Simulation summary

| crystal | symmetry | theory | remark | mixing energy relative to LiHg2InS4 and AuHg2InS4 in the Pmn21 structure [meV/atom] |
|---|---|---|---|---|
| Au1 Hg4 In2 Li1 S8 | Pm | PBEsol | doubtful: the cell and its end members may not have kept one structure | 0.939 |